formula  symmetry  system  method  formation energy [eV per atom]  lab value
EuBeSiO4  P63  -  r2SCAN+rVV10  -3.19  -
Hf2SeS3  P-3m1, #164  -  rev-vdW-DF2  -1.56  -
UBiPo  I4/mmm  -  r2SCAN+rVV10  -0.60  -
CsCu3Te2  P-3m1, #164  -  r2SCAN+rVV10  -0.28  -
HgPdF6  R-3, #148  -  r2SCAN+rVV10  -1.56  -
GdBiI6  P-31c  -  r2SCAN+rVV10  -1.05  -
HfNi4As2  P42/mnm  -  r²SCAN  -0.51  -
Cu2B2S3  C2/m, #12  treated as non-magnetic  GGA-PBE  -0.27  -
Li2MoO3  C2/m, #12  -  r2SCAN+U  -2.14  -
beta-tin Si  I41/amd  -  GGA-PBE  0.29  -
RbCrBr3  Pm-3m, #221  -  r2SCAN+rVV10  -1.42  -
KSrFeH7  P-4, #81  treated as non-magnetic  r²SCAN  -0.32  -
ThNiB4  P4/mmm, #123  -  r²SCAN  -0.64  -
NaCl  P-1, #2  -  r²SCAN  -2.00  NaCl (rock salt (B1), Fm-3m): formation enthalpy = -410.9 kJ/mol (298 K)
MnRuBr6  R3  -  r2SCAN+U+rVV10  -0.69  -
Cs2RbBiCl6  P2_1/c, #14  -  r2SCAN+rVV10  -1.95  -
RbInO  C2/m, #12  -  vdW-DF3-opt2  -1.21  -
Sr8Mn2FeN8  C2/m, #12  -  r²SCAN  -0.85  -
YCuOSe  R-3m, #166  -  r2SCAN+rVV10  -2.17  -
TlBa2MnO5  Ima2  -  r2SCAN+U  -2.19  -
Li2AgSn  F-43m  -  GGA-PBE  -0.38  -
YN  P6_3/mmc, #194  -  GGA-PBE  -1.61  YN (fcc, Fm-3m): formation enthalpy = -71.5 kcal/mol (298 K)
CsBrF4  I4/mcm  -  HSE  -1.64  -
NiSnO2(OH)2  Fdd2, #43  -  r2SCAN+U  -1.49  -
K3CoFeO5  P1  -  r2SCAN+U  -1.53  -
FeB-type TiB  -  -  GGA-PBE  -0.84  formation enthalpy = -38.3 kcal/mol, or -0.83 eV/atom (298 K, high-temperature equilibrium)
CaRh2O4  Pnma, #62  -  r²SCAN  -1.67  -
YNbO4  Cmcm  -  r2SCAN+U  -3.38  -
Hf3Ir2Pt13Sn2  P4/mmm, #123  -  GGA-PBE  -0.75  -
cubic BaZrO3  -  -  GGA-PBE  -3.28  formation enthalpy = -1769 kJ/mol (cubic, 298 K)
Ag5SbS4  Cmc2_1, #36  -  GGA-PBE  -0.11  -
Rb2Pt3Au2  R-3m, #166  -  r²SCAN  -0.07  -